1. one Se atom on free-standing graphene with a 21.8° tilt boundary of pentagons and heptagons: transition-state theory on RPBE-D3(0) on r²SCAN+rVV10 geometries (remark: not checked against measurements; bonds of the sheet break open; the atom probably desorbs more easily than it passes; rough, by a factor of ten or more; no tunnelling) log10 of the jump frequency in s⁻¹ from the landing site over the through-membrane barrier at 25 °C -95.1, log10 of the jump frequency in s⁻¹ from the landing site over the through-membrane barrier at 400 °C -35.6
2. single fluorine atom on a pristine suspended single-layer 1H-MoS₂ membrane: transition-state theory on r²SCAN+rVV10 (remark: not checked against measurements; bonds of the sheet break open; the atom probably desorbs more easily than it passes; rough, by a factor of ten or more; no tunnelling) log10 of the jump frequency in s⁻¹ from the landing site over the through-membrane barrier at 25 °C -41.4, log10(A / s⁻¹) for passage through the sheet from the landing site at 25 °C 11.5, log10 of the jump frequency in s⁻¹ from the landing site over the through-membrane barrier at 400 °C -11.8, log10(A / s⁻¹) for passage through the sheet from the landing site at 400 °C 11.6
3. one O₂ molecule on a freestanding single h-BN layer with a 10-atom fused double-ring pore whose 8 rim atoms are each mono-H-terminated, the relaxed defect's two sides differ, and one is called the upper: transition-state theory on r²SCAN+rVV10 (remark: not checked against measurements; the molecule can also react with the sheet; rough, by a factor of ten or more; no tunnelling) log₁₀ of the per-pore translocation rate in s⁻¹ from gas at 25 °C and 1 bar 5.1, log10 of the permeation rate prefactor (s⁻¹ per pore, from the gas phase at 1 bar, 25 °C) 5.9, log₁₀ of the per-pore translocation rate in s⁻¹ from gas at 400 °C and 1 bar 6.1, log10 of the permeation rate prefactor (s⁻¹ per pore, from the gas phase at 1 bar, 400 °C) 6.4
4. one Cl atom on free-standing monolayer h-BN with a single B vacancy whose 3 rim atoms are replaced by O: transition-state theory on RPBE-D3(0) on r²SCAN+rVV10 geometries (remark: not checked against measurements; bonds of the sheet break open; the atom probably desorbs more easily than it passes; rough, by a factor of ten or more; no tunnelling) log10 of the jump frequency in s⁻¹ from the landing site over the through-membrane barrier at 25 °C -46.4, log10 of the jump frequency in s⁻¹ from the landing site over the through-membrane barrier at 400 °C -14.5
5. one He guest atom on free-standing monolayer 1H-MoS₂ in which one S of the top face is swapped for O: transition-state theory on r²SCAN+rVV10 (remark: not checked against measurements; rough, by a factor of ten or more; no tunnelling) log₁₀ of the per-pore translocation rate in s⁻¹ from gas at 25 °C and 1 bar -86.7, log10 of the permeation rate prefactor (s⁻¹ per pore, from the gas phase at 1 bar, 25 °C) 5.6, log₁₀ of the per-pore translocation rate in s⁻¹ from gas at 400 °C and 1 bar -34.7, log10 of the permeation rate prefactor (s⁻¹ per pore, from the gas phase at 1 bar, 400 °C) 6.2